Calculated properties

Q: What does PBE give for LaTa2 [Fd-3m]?
A: The computed band-gap energy is 0.0 eV.

Q: What does r2SCAN+rVV10 give for radium bromide [P-62m, no. 189]?
A: The computed band-gap energy is 4.4 eV.

Q: What does HSE06 give for Bi3I3O6Y2 [Fmm2, no. 42]?
A: The computed band-gap energy is 2.9 eV.

Q: What does r2SCAN give for AuBF4 [Ccc2]?
A: The computed band-gap energy is 1.4 eV.

Q: What does r2SCAN+U+rVV10 give for thallium iron trichloride [Cmmm, no. 65]?
A: The computed band-gap energy is 2.8 eV.

Task: estimate the HSE06 result for S2SnSr [P21/c, no. 14].
Answer: computed band-gap energy 1.9 eV

Task: estimate the r2SCAN result for Co2Ni [R-3m].
Answer: computed band-gap energy 0.0 eV

Experimentally, LiCl (NaCl structure, Fm-3m) has a band gap of 9.5 eV (approximate value).
Q: What does r2SCAN0 give for LiCl [P63mc]?
A: The computed band-gap energy is 8.5 eV.

Task: estimate the r2SCAN result for HMnN3Sr3 [P21/m, no. 11].
Answer: computed band-gap energy 0.5 eV

Q: What does HSE06 give for Ba2InLaO5 [Ima2, no. 46]?
A: The computed band-gap energy is 2.7 eV.

Task: estimate the r2SCAN+rVV10 result for Ca2CoTeO6 [P21/c].
Answer: computed band-gap energy 1.6 eV

Q: What does r2SCAN give for GeOs2Sc [Fm-3m, no. 225]?
A: The computed band-gap energy is 0.0 eV.

As measured, CuGe2P3 (phase not stated) has a band gap of 0.9 eV (298 K).
Task: estimate the HSE06 result for CuGe2P3 [Imm2, no. 44].
Answer: computed band-gap energy 0.3 eV

Q: What does r2SCAN give for Ag2MnTeO6 [P-31c]?
A: The computed band-gap energy is 1.1 eV.

In experiments on TlS (I4/mcm), the band gap is 0.9 eV.
Q: What does HSE06 give for thallium monosulfide [Immm, no. 71]?
A: The computed band-gap energy is 1.4 eV.

Task: estimate the HSE06 result for AsTe5W3 [R-3m, no. 166].
Answer: computed band-gap energy 1.1 eV

Q: What does G0W0 with spin-orbit coupling give for cesium trifluoride [Pnnm, no. 58]?
A: The computed band-gap energy is 6.9 eV.

Task: estimate the r2SCAN+U result for CsF4Ni [Pmma, no. 51].
Answer: computed band-gap energy 1.4 eV

Task: estimate the HSE06 result for Ba2SiS4 [Ama2].
Answer: computed band-gap energy 4.1 eV

Q: What does r2SCAN give for CrMn2O4 [Fd-3m, no. 227]?
A: The computed band-gap energy is 0.0 eV.

Q: What does HSE06 give for Ca2Bi2TeCl5 [R-3m]?
A: The computed band-gap energy is 0.5 eV.

Q: What does HSE06 give for Be2C2Si [P-4m2, no. 115]?
A: The computed band-gap energy is 1.5 eV.

Task: estimate the HSE06 result for B2BeO4 [P-1, no. 2].
Answer: computed band-gap energy 9.4 eV

Task: estimate the r2SCAN+rVV10 result for Cl9Mo2Rb3 [P63/mmc, no. 194].
Answer: computed band-gap energy 2.3 eV

Q: What does HSE06 give for Bi2Cd2Se5 [P-3m1]?
A: The computed band-gap energy is 0.8 eV.

Task: estimate the HSE06 result for Br6Cs3Sb [R-3c, no. 167].
Answer: computed band-gap energy 3.9 eV

Q: What does r2SCAN+U give for LiMoO3 [Cc, no. 9]?
A: The computed band-gap energy is 0.4 eV.

Task: estimate the PBE result for BaI2 [Pnma].
Answer: computed band-gap energy 4.1 eV

Q: What does r2SCAN give for Cu2FeTiS4 [P-4m2]?
A: The computed band-gap energy is 0.0 eV.

Q: What does r2SCAN+rVV10 give for BiCsInSb [C2/m, no. 12]?
A: The computed band-gap energy is 0.1 eV.

Task: estimate the HSE06 result for AgRhS2 [R-3m, no. 166].
Answer: computed band-gap energy 1.6 eV

Q: What does PBE give for GaTeBr [Pnnm]?
A: The computed band-gap energy is 2.0 eV.